DFT results

Calculations on LaLu$_3$Cr$_4$C$_2$Si$_4$ in Amm2 with HSE06 yield a formation energy of -0.23 eV/atom. With r2SCAN, we obtain for AuIn$_2$SnBi in P3m1 a formation energy of -0.04 eV/atom. Calculations on Mo$_4$W$_5$Ir$_3$Pt$_3$Al$_9$ in P1 with r2SCAN+SOC (remark: doubtful: it includes the strain energy of another functional's geometry) yield a formation energy of -0.20 eV/atom. With HSE06, we obtain for BaAu$_3$Ge in I4mm (remark: doubtful: it includes the strain energy of another functional's geometry) a formation energy of -0.51 eV/atom. With BEEF-vdW, we obtain for FeCo$_4$Pt in P6/mmm (remark: doubtful: it includes the strain energy of another functional's geometry) a formation energy of 0.00 eV/atom. Calculations on TaW6 in R-3 with HSE06 (remark: doubtful: it includes the strain energy of another functional's geometry) yield a formation energy of -0.05 eV/atom. With r2SCAN+D3(BJ), we obtain for a 2D slab of Zr$_2$Se$_3$Te in C2/m (1L) a formation energy of -1.35 eV/atom. Calculations on KNa3Ag2SbBi in Pm with r2SCAN yield a formation energy of -0.40 eV/atom.